When tetragonal AuNaS2 [I4_1/amd] is calculated with DFT (PBEsol), the V/N is 19 Å^3/atom.
We ran GFN1-xTB (tight binding) on SnGe2Si2 [R3m] and found that its V/N is 25 Å^3/atom.